Computed values

Q: What does optB88-vdW give for a two-dimensional crystal of 1T-PtSe₂ (number of layers: 2)?
A: The ionization energy is 5.0 eV.

Q: What does PBEsol give for Sn₂PbGeSi₈ (Cm)?
A: The formation energy is 0.2 eV per atom.